Calculated properties

1. a single Pd adatom at a B step (with a triangular microfacet) of Ru(0001): transition-state theory on RPBE with PBEsol's prefactor (remark: the same calculation in r2SCAN+rVV10 missed its lab check on barriers; the prefactor is assumed, and may be tenfold off) Γ_ex per path for step descent at 25 °C 1.5e-07 s⁻¹, Γ_ex per path for step descent at 100 °C 0.0010 s⁻¹, Γ_ex per path for step descent at 250 °C 25 s⁻¹, Γ_ex per path for step descent at 400 °C 6800 s⁻¹
2. single Rh adatom at a square-microfacet (A-type) step on the Pd(111) surface: transition-state theory on r2SCAN+rVV10 with PBEsol's prefactor (remark: this method missed its lab check on barriers; the adatom is metastable, as it's lower once it enters or rearranges the surface; the slab's magnetism may be an artefact; the prefactor is assumed, and may be tenfold off) Γ_ex per path for step descent at 25 °C 8.7e+10 s⁻¹
3. one Au adatom at the triangular-microfaceted B step of the Al(111) surface: transition-state theory on RPBE with r2SCAN+rVV10's prefactor (remark: the same calculation in r2SCAN+rVV10 missed its lab check on barriers; the prefactor is assumed, and may be tenfold off; only a scale, as the barrier is under 3 kT) Γ_ex per path for step descent at 250 °C 1.2e+11 s⁻¹, Γ_ex per path for step descent at 400 °C 2.1e+11 s⁻¹